Calculated properties

## Mg2ZnO3 (P-3m1, No. 164), -2.4% uniaxial strain along [0001]
BLYP results
strain energy per atom: 5.442 meV/atom
tension-positive uniaxial stress: -6.897 GPa

## YScN2 (P4/mmm, No. 123), +5.4% shear strain between [001] and [110]
WC results
strain energy per atom: 16.73 meV/atom
shear stress: 7.696 GPa

## ScGaO3 (R3c, No. 161), +1% biaxial strain in the (0001) plane
PET-MAD-S 1.6+D3(BJ) (machine-learned potential) results
strain energy per atom: 2.676 meV/atom
mean biaxial stress (tension positive): 4.005 GPa

## Cd2Zn3S3Te2 (R3m, No. 160), -0.5% biaxial strain in the (11-20) plane
CHGNet 0.3.0+D3(BJ) (machine-learned potential) results
strain energy per atom: 0.138 meV/atom
mean biaxial stress (tension positive): -0.175 GPa